At the ωB97M-V with measured sublimation enthalpies level, the reaction Mo((CH3)3CN)2(N(CH3)2)2(g) + 3 CH3CH(CH3)OH(g) → Mo(s) + 3 CH3C(CH3)O(g) + 4 CH3NCH2(g) + 4 CH4(g) (remark: this method missed its lab check) shows a reaction enthalpy at 298 K of 2.17 eV.

At the ωB97M(2) with measured sublimation enthalpies level, the reaction Ru(C2H5)Cp(CO)2(g) + 7 (CH3)2NNH2(g) → Ru(s) + 7 CH3NCH2(g) + 7 HCN(g) + 2 CO(g) + 12 H2(g) (remark: the same calculation in ωB97M-V missed its lab check) shows a reaction enthalpy at 298 K of 10.50 eV.